1. W4As3Te2Br3 in Pm: PBE+D3(BJ) lattice constant a 5.925 Å, lattice constant b 3.326 Å, lattice constant c 13.26 Å, density 9.249 g/cm³, mean distance to the nearest neighbour 2.602 Å, β of the conventional cell 91.61 °
2. SnGe4STe4 in No. 160, (0001)-plane biaxial strain: +1.6%: rev-vdW-DF2 lattice constant a 4.259 Å, lattice constant c 52.50 Å, density 5.750 g/cm³, mean distance to the nearest neighbour 2.852 Å, shortest distance from Te to its first shell of neighbours 2.869 Å, longest distance from Te to its first shell of neighbours 3.214 Å
3. B1 lutetium nitride: PBEsol lattice constant a 4.698 Å, density 12.10 g/cm³, mean distance to the nearest neighbour 2.349 Å, shortest distance from N to its first shell of neighbours 2.349 Å, longest distance from N to its first shell of neighbours 2.349 Å [measured: a = 4.76 Å (NaCl type), density 11.6 g/cm³ (cubic, 298 K)]
4. CuNi in No. 187, under 2.5 GPa pressure: PBE lattice constant a 2.499 Å, lattice constant c 4.153 Å, density 9.036 g/cm³, mean distance to the nearest neighbour 2.499 Å, shortest distance from Ni to its first shell of neighbours 2.499 Å, longest distance from Ni to its first shell of neighbours 2.529 Å
5. Li2Co6Pd2In3 in No. 194: PBE lattice constant a 4.836 Å, lattice constant c 19.20 Å
6. fluorite-type cobalt disilicide in No. 225: r2SCAN lattice constant a 5.313 Å, density 5.096 g/cm³, mean distance to the nearest neighbour 2.301 Å, shortest distance from Co to its first shell of neighbours 2.301 Å, longest distance from Co to its first shell of neighbours 2.301 Å [measured: a = 5.36 Å (fluorite, 298 K), density 4.95 g/cm³ (cubic)]
7. cubic double perovskite Ba2BiTaO6: PBE lattice constant a 8.675 Å, density 7.739 g/cm³, mean distance to the nearest neighbour 2.250 Å, shortest distance from Bi to another atom 2.335 Å
8. YSc3InN5 in No. 8, +2.4% [010] uniaxial strain: LDA lattice constant a 10.56 Å, lattice constant b 3.307 Å, lattice constant c 7.864 Å, density 5.659 g/cm³, mean distance to the nearest neighbour 2.207 Å, shortest distance from In to its first shell of neighbours 2.280 Å